Simulation summary

methylated amorphous SiO2 (a model of SiOCH), with 2.8 Si-CH3 and 1.4 OH per nm², reaction pyrrole → NC4H4* + H* (by N-H scission, opening one of the surface's Si-O bonds), 1.45 nm² cell by r2SCAN+rVV10 (remark: one patch of a glass that a learned potential made; the slab may have a lower form) → H-O distance of the bond formed in the reaction, in the product geometry 0.96 Å, N-Si distance of the bond formed in the reaction, in the product geometry 1.76 Å
clean (10-10)-oriented GaN surface, Si atom (in C4H12NSi; bonded to 2 C and N, and to N of the surface) of reacted SiMe3(NMe2) (split into C4H12NSi (on Ga and N) and CH3 (on Ga)), 1.01 nm⁻² coverage by r2SCAN on r2SCAN+rVV10 geometries (remark: other products may be lower) → Bader charge on Si in the ground state 2.88 e, net Bader charge of the core-ionized silicon atom, core-hole charge included 2.24 e, number of electrons gained by the adsorbate on core-hole formation from Bader analysis, which overestimates the charge transfer 0.40
gas-phase dissociative electron attachment e⁻ + Mo(NtBu)(NH2)2 → Mo(NtBu)(NH2)⁻ + NH2 by B2GP-PLYP-D3(BJ)//ωB97X-D3(BJ) (remark: not checked against measurements; a ground state's spin is unsure; spin-contaminated) → thermochemical onset at 0 K 2.85 eV
H/NiAl(110) (Al/Ni termination, Cl precoverage 8.5 nm⁻²), slab area 0.94 × 10⁻¹⁴ cm² per cell by rev-vdW-DF2 → d(H_ads–Ni_surf), shortest 1.62 Å, d(H_ads–Al_surf), shortest 1.90 Å
a single W adatom on W(211) by DFT (PBEsol) (remark: the same calculation in r2SCAN+rVV10 missed its lab check on barriers) → lowest hopping diffusion barrier 0.831 eV, E_d (hopping, second easiest direction) 3.234 eV, surface exchange barrier 1.838 eV
the aqueous reaction HF + SiF3(SnH3) → SiF4 + SnH4, undissociated molecules at 1 mol/L in pure water, no explicit solvent by PBE0-D3(BJ)/SMD//B3LYP-D4 (remark: checked against only a few measurements; the continuum hydrates HF too weakly) → Gibbs free energy of reaction at 25 °C -94.0 kJ mol⁻¹
reaction Ru(acac)2(CO)2(g) + 1/3 Si3H8(g) → RuSi(s) + 2 CH3CHO(g) + 2 C2H4(g) + 4 CO(g) + 1/3 H2(g), acac: acetylacetonate by ωB97M(2) with measured sublimation enthalpies and rev-vdW-DF2's formation energy of the solid (remark: the same calculation in ωB97M-V missed its lab check) → enthalpy change of the reaction at 298 K 3.29 eV
isolated neutral Cu–Pb diatomic system, lowest-lying state found, measured from the free-atom dissociation limit by scalar-relativistic r2SCAN (remark: not checked against measurements; lacks spin-orbit coupling, which matters here) → interaction energy at a separation of 1.6 Å 11.47 eV, interaction energy at a separation of 1.8 Å 3.094 eV, interaction energy at a separation of 2 Å -0.389 eV, interaction energy at a separation of 2.2 Å -1.738 eV
H:GaP(001)-2×2, reaction Zn(CH3)2(g) + H* → ZnCH3* + CH4(g) (exchange with a surface group; the molecule's C atom bonds to the surface group's H atom, and the rest of the molecule stays on the surface) at a surface P atom, every dimer bearing a single H, lateral cell area of 1.18 nm² by r2SCAN+rVV10 (remark: not checked against measurements) → binding energy before reaction (negative if bound) -0.53 eV, reaction energy with both reactants and products at infinite separation -1.17 eV, E(adsorbed products) − E(separated reactants), before desorption -1.32 eV, desorption energy of the gas-phase product 0.15 eV
polar orthorhombic (Pca21) Hf0.5Zr0.5O2 with Be on 3.12% of the cation sites and compensating vacancies on 1.56% of the O sites, (111) film at 0% biaxial strain, one quasi-random Zr16Hf15BeO63 cell by HSE06 on r2SCAN+rVV10 geometries (remark: not checked against measurements) → theoretical E_g (counting any defect levels) 5.44 eV
alpha-Al2O3 [R-3c], Zn on Al's site, charge -1, no free-carrier scattering, 1e20 defects/cm³, averaged over directions by HSE06 (partly with r2SCAN force constants) + T-matrix and Boltzmann transport (remark: the same calculation in r2SCAN missed its lab check on dopants that give free carriers) → lattice thermal conductivity κ_L at room temperature in the mass-only approximation for defect scattering 33.3 W/m-K
Ru(0001)-p(2×2)-O (θ = 1/4, hcp sites), C atom (bonded to 3 C) of intact adsorbed Pt(MeCp)Me3, 0.99 nm⁻² coverage by r2SCAN+rVV10 (remark: partly dissociated, with a bond stretched by over 18%) → lower end of the C–C bond-length range 1.36 Å, longest C–C bond 1.49 Å, vertical distance above the highest heavy atom of the adsorbate-free surface 2.7 Å
clean (101) facet of anatase-phase TiO2, ordered monolayer of the amine C12H27N (R-NH2 → RNH2*, R = dodecyl), 2.58 molecules/nm², 1 per cell by rev-vdW-DF2 (remark: not checked against measurements) → ΔE_rxn per molecule (vs uncoated surface + gas, negative if favourable) -2.14 eV, area-normalized reaction energy with respect to the uncoated substrate and the vapor (negative values favorable) -5.5 eV/nm²
polar orthorhombic (Pca21) ZrO2 with Ti on 18.8% of the cation sites, stress-free, one quasi-random Zr26Ti6O64 cell by DFT-LDA → mean static relative permittivity at constant strain 30.1, static dielectric constant along the long a axis at fixed strain 25.6, κ along b (static, fixed strain) 33.7, static k value along the polar c axis at fixed strain 31.0
polar dissociation of an isolated MgFCl molecule to MgCl⁺ and F⁻ by electron impact by ωB97M-V//ωB97X-D3(BJ) (remark: not checked against measurements) → thermochemical onset at 0 K 10.28 eV
monoclinic Ga2O3, Ga-site Zn (Zn_Ga), charge +1, spin 1, on the Ga site with 4 O at a mean 1.84 Å, about Cs symmetry, nucleus: O with 3 Ga at 1.87 to 2.03 Å, 2.37 Å from the atom with the most spin, mean of 2 alike by HSE06 hybrid DFT → isotropic hyperfine interaction with the oxygen-17 nucleus -27.3 MHz, ¹⁷O axial hyperfine parameter b with A∥ = a + 2b -19.9 MHz, ¹⁷O NQCC 1.28 MHz, η_EFG 0.18, ∫(ρ↑ − ρ↓) dV over the atom's Voronoi cell 0.234 electrons, s contribution to the site's PAW-sphere spin magnetisation 0.008 electrons
CH/MoSi2(110) adlayer (tetragonal, Mo/Si-terminated substrate), slab area 1.25 × 10⁻¹⁴ cm² per cell by rev-vdW-DF2 → work function for an areal density of 6.4 adsorbates per nm² 4.21 eV, Δq_Bader per adsorbate (mean, negative for electron gain) at 6.4 nm⁻² -1.55 e, work function for an areal density of 8.0 adsorbates per nm² 4.07 eV, Δq_Bader per adsorbate (mean, negative for electron gain) at 8.0 nm⁻² -1.54 e
gas-phase ion-pair formation e⁻ + AlCpCl2 → AlCpCl⁺ + Cl⁻ + e⁻ by B2GP-PLYP-D3(BJ)//ωB97X-D3(BJ) (remark: not checked against measurements) → thermochemical onset at 0 K 7.14 eV
an O vacancy with 2 N in place of 2 O beside it near the interface of amorphous SiO2 on amorphous InGaZnO4, 1.3 Å into the amorphous InGaZnO4 from interface 1 by TASK (remark: one site in one model; the glass itself may hold the carrier; includes a wider rearrangement of the stack; an unsure charge correction; the same calculation in HSE06 missed its lab check) → E(+2/0) − E_V, with E_V of amorphous InGaZnO4 0.71 eV
w-ZnO:Mg with Mg at 33.3% of cation sites, (0001) film, ε_xx = ε_yy = 0%, single SQS cell (Zn32Mg16O48), single ferroelectric domain by DFT-LDA (remark: the same calculation in r2SCAN+rVV10 missed its lab check) → d33,f along the film normal 7.02 pm/V
clean Si(100)-p(2×2) (buckled dimers) + 5.1 HBr/nm², recoil ejection of Br from the surface, outermost Br coordinated to 1 Si of the surface, kicked straight out along the normal, lateral cell area 1.18 nm², 0 K by RPBE on r2SCAN geometries (remark: the same calculation in r2SCAN missed its lab check on differences between elements' cohesive energies) → energy cost of removing a neutral bromine atom with all atomic positions fixed 3.31 eV
NH on an otherwise clean Cu(111) surface, molecular adsorption, coverage 1.14 nm⁻² by RPBE (remark: the same calculation in r2SCAN+rVV10 missed its lab check) → E_ads (negative for stable adsorption) -3.31 eV
B1 MgO with 4 substitutional Be on the Mg sublattice per 16-formula-unit supercell, one quasi-random cell, (001) film clamped to the lattice of TiN, space group P1, pseudocubic axes a ≤ b, single domain at 0 K and fixed strain by r2SCAN+rVV10 with PBEsol's Born charges and ε∞ (remark: this method missed its lab check; r2SCAN+rVV10 misses the rise in permittivity seen in real (Be,Mg)O films) → smallest principal value of the zero-frequency dielectric tensor 8.61, intermediate principal static relative permittivity 9.99, static relative permittivity ε_r (maximum principal value) 11.4
interstitial molecular O2 in amorphous In-Ga-Zn-O with In:Ga:Zn of 1:3:2, at the edge of a void, where it stays an S = 1 O2 molecule at net charge 0, neither O attached to a metal atom by r2SCAN meta-GGA (remark: a learned potential made the glass; not checked against measurements, and a related check on crystals missed; one site in one model) → transition level ε(2-/0) measured down from the CBM 0.52 eV, transition level ε(1-/0) measured down from the CBM 0.53 eV, transition level ε(2-/1-) measured down from the CBM 0.51 eV